{"formula": "Fr2PdSe2", "sg": "Immm", "xc": "r2SCAN+rVV10 shifted to the HSE06 gap", "refractive index at long wavelengths": 2.45, "electronic permittivity": 5.99, "refractive index at 589 nm": 2.75, "birefringence at long wavelengths": 0.622, "birefringence at 589 nm": 1.000, "onset of direct absorption at 1 per μm [eV]": 2.50}
{"formula": "monoclinic CaAtBr", "sg": "#12", "xc": "r2SCAN+rVV10 shifted to the HSE06 gap", "refractive index at long wavelengths": 1.94, "electronic permittivity": 3.77, "refractive index at 589 nm": 2.00, "birefringence at long wavelengths": 0.026, "birefringence at 589 nm": 0.032, "Abbe number": 22}